RbK2NaCl4 (space group P2/m)
functional: TM
computed electronic band gap: 4.91 eV

NbTaV (space group Imma), shear strain of +1.5% between the [100] and [001] directions
functional: HSE06
computed electronic band gap: 0.00 eV

Mn2FeNi (space group Pmm2), pressurized to 6 GPa
functional: r2SCAN
computed electronic band gap: 0.00 eV

In3GaAlN5 (space group R3m), ε_biax = +1.5% in the (10-10) plane
functional: B3LYP
computed electronic band gap: 1.40 eV